Formula	System	Functional	Remark	Result
the aqueous cleavage of the Ta-O bond of TaO(OH)2-OTaO(OH)2 (a cluster model of Ta2O5) by HF	3 further explicit waters, etchant at 1 mol/L, a path on which the metal first binds the new group	ωB97M-V/SMD//B3LYP-D4	this method missed its lab check; the metal has fewer neighbors than in many solids, so may react far more easily than its film; the metal may hold too few waters; ωB97M-V's barriers on metals are below measured ones; forms with a further bridge, which can be much lower, were left out	ΔG‡(25 °C, largest rise from reactants or any earlier minimum) 94.1 kJ mol⁻¹; log10 of the per-bond transition state theory rate in s⁻¹ at 25 °C in 1 M etchant -3.7
cleavage of the Si–C bond in SiF3-CH3, a molecular model of low-k organosilicate glass, by the OH⁻ ion in water	with 6 extra explicit water molecules and 1 M etchant, via an associative route	LC-ωPBE-D3(BJ)/SMD//B3LYP-D4	this method missed its lab check	ΔG‡(25 °C, largest rise from reactants or any earlier minimum) 135.8 kJ mol⁻¹; log10 of the per-bond transition state theory rate in s⁻¹ at 25 °C in 1 M etchant -11.0
NH4⁺-assisted Sn–O cleavage by aqueous HF2⁻ in the Sn(OH)3-OSn(OH)3 model of SnO2	reactants plus 3 explicit H2O, preformed etchant complex conc. 1 M, incoming group attaches to the metal first	ωB97M-V/SMD//B3LYP-D4	this method missed its lab check; the metal has fewer neighbors than in many solids, so may react far more easily than its film; the metal may hold too few waters; ωB97M-V's barriers on metals are below measured ones; forms with a further bridge, which can be much lower, were left out	ΔG‡(25 °C, largest rise from reactants or any earlier minimum) 54.2 kJ mol⁻¹; log10 of the per-bond transition state theory rate in s⁻¹ at 25 °C with 1 M preformed etchant complex 3.3
aqueous Si(NH2)3-CH2SiH3 + F⁻ reaction (Si–C cleavage, SiCN cluster model)	with 3 extra explicit water molecules and 1 M etchant, via an associative route	r2SCAN-D4/SMD//B3LYP-D4	this method missed its lab check	ΔG‡(25 °C, largest rise from reactants or any earlier minimum) 136.8 kJ mol⁻¹; log10 of the per-bond transition state theory rate in s⁻¹ at 25 °C in 1 M etchant -11.2
aqueous cleavage of the Si-H bond of Si(BH3⁻)(SiH3)(OH)-H (a cluster model of silicon with boron) by HF	3 further explicit waters, etchant at 1 mol/L, an alternative to the lowest path found, dissociative path	ωB97M-V/SMD//B3LYP-D4	this method missed its lab check; rough, as a constrained structure stands in for a saddle	ΔG‡(25 °C, largest rise from reactants or any earlier minimum) 115.9 kJ mol⁻¹
Si–Si bond scission by OH⁻ in water for the silicon model cluster Si(SiH3)3–SiH3	3 extra explicit H2O, [etchant] = 1 M, direct route, no adduct	ωB97M-V/SMD//B3LYP-D4	this method missed its lab check	ΔG‡(25 °C, largest rise from reactants or any earlier minimum) 65.4 kJ mol⁻¹; log10 of the per-bond transition state theory rate in s⁻¹ at 25 °C in 1 M etchant 1.3; Eyring log(k2/M⁻¹ s⁻¹) per bond at 25 °C and infinite dilution 1.3
aqueous oxidation of the Si-H bond of SiH-H on an edge of a ten-atom cage cut from silicon and capped with H, as on a (100) face (a cluster model of silicon) by peracetic acid	+3 explicit H2O, 1 M etchant, 1-step oxidation, alternative to the lowest route found	r2SCAN-D4/SMD//B3LYP-D4	this method missed its lab check	ΔG‡(25 °C, largest rise from reactants or any earlier minimum) 74.6 kJ mol⁻¹
aqueous cleavage of the Ti-O bond of Ti(OH)3-OSi(OH)3 (a cluster model of a silicate of Ti) by water	model with 3 extra explicit waters, bond hydrolysis in pure water	ωB97M-V/SMD//B3LYP-D4	this method missed its lab check; the metal has fewer neighbors than in many solids, so may react far more easily than its film; the metal may hold too few waters; ωB97M-V's barriers on metals are below measured ones; forms with a further bridge, which can be much lower, were left out	ΔG‡(25 °C, largest rise from reactants or any earlier minimum) 32.1 kJ mol⁻¹; log10 of the pseudo-first-order Eyring rate constant per bond in s⁻¹ at 25 °C in pure water 7.2
Si-N bond breaking by H2O (aqueous, Si3N4 cluster model Si(NH2)2F-NH2)	alt. to lowest path found, associative mechanism, pure H₂O, 3 additional explicit H₂O	ωB97M-V/SMD//B3LYP-D4	this method missed its lab check; ωB97M-V's Si-N barriers are far below those from measured etch rates	ΔG‡(25 °C, largest rise from reactants or any earlier minimum) 70.2 kJ mol⁻¹
the aqueous cleavage of the Si-Cl bond of SiH3-Cl by F⁻	3 further explicit waters, etchant at 1 mol/L, associative path	PBE0-D3(BJ)/SMD//B3LYP-D4	this method missed its lab check; rough, as its top isn't a saddle	ΔG‡(25 °C, largest rise from reactants or any earlier minimum) 31.0 kJ mol⁻¹; log10 of the per-bond transition state theory rate in s⁻¹ at 25 °C in 1 M etchant 7.4
aqueous SiF3-SnH3 + F⁻ reaction (Si–Sn cleavage, SiGeSn cluster model)	with 3 extra explicit water molecules and 1 M etchant, via an associative route	PBE0-D3(BJ)/SMD//B3LYP-D4	this method missed its lab check; rough, as its top isn't a saddle	ΔG‡(25 °C, largest rise from reactants or any earlier minimum) 31.6 kJ mol⁻¹; log10 of the per-bond transition state theory rate in s⁻¹ at 25 °C in 1 M etchant 7.3
Si–N bond cleavage by aqueous H2PO4⁻ in the silicon nitride cluster model Si(NHSiH3)3-NH2	with 3 extra explicit water molecules and 1 M etchant, via an associative route	ωB97M-V/C-PCM//B3LYP-D4	this method missed its lab check; ωB97M-V's Si-N barriers are far below those from measured etch rates	ΔG‡(25 °C, largest rise from reactants or any earlier minimum) 43.6 kJ mol⁻¹; log10 of the per-bond transition state theory rate in s⁻¹ at 25 °C in 1 M etchant 5.1
the aqueous cleavage of the Si-O bond of SiF-O at a corner of the cage Si4O6, whose other corners bear H (a cluster model of SiO2) by HF with H3O⁺	3 further explicit waters, etchant at 1 mol/L, its parts already together, associative path	LC-ωPBE-D3(BJ)/SMD//B3LYP-D4	this method missed its lab check	ΔG‡(25 °C, largest rise from reactants or any earlier minimum) 50.0 kJ mol⁻¹; log10 of the per-bond transition state theory rate in s⁻¹ at 25 °C with 1 M preformed etchant complex 4.0
aqueous cleavage of the Si-H bond of SiH-H on an edge of a ten-atom cage cut from silicon and capped with H, as on a (100) face (a cluster model of silicon) by water	neat H₂O, direct path not via an adduct, 3 added explicit H₂O	r2SCAN-D4/SMD//B3LYP-D4	this method missed its lab check	ΔG‡(25 °C, largest rise from reactants or any earlier minimum) 110.3 kJ mol⁻¹; log10 of the pseudo-first-order Eyring rate constant per bond in s⁻¹ at 25 °C in pure water -6.5
aqueous reaction of water with the SiGe model cluster GeH3-SiH3 that breaks the Ge–Si bond	extra explicit H2O: 3, medium: pure water, mechanism: direct with no adduct, not the lowest path found	LC-ωPBE-D3(BJ)/SMD//B3LYP-D4	this method missed its lab check; ωB97M-V's barriers for Ge and SiGe are far above those from measured etch rates	ΔG‡(25 °C, largest rise from reactants or any earlier minimum) 204.6 kJ mol⁻¹
H2PO4⁻-assisted hydrolysis of the Si–O bond in Si(OSiH3)(OH)2-OSiH3 (SiO2 cluster model) in aqueous solution	with 3 extra explicit water molecules and 1 M etchant, via an associative route	r2SCAN-D4/SMD//B3LYP-D4	this method missed its lab check	ΔG‡(25 °C, largest rise from reactants or any earlier minimum) 56.3 kJ mol⁻¹; log10 of the per-bond transition state theory rate in s⁻¹ at 25 °C in 1 M etchant 2.9